Formula; Symmetry; Method; Result
Ba2MnO3; C2/c; r2SCAN+U; spontaneous polarisation 0.0 μC cm⁻²
HfZrO4; I41md; r2SCAN; "spontaneous polarisation 0.0 μC cm⁻²; barrier height for polarisation switching, upper bound 31.3 meV atom⁻¹; potential-well depth of the polar phase (upper limit) 31.3 meV atom⁻¹; total-energy difference E(nonpolar reference) − E(polar) 31.3 meV atom⁻¹"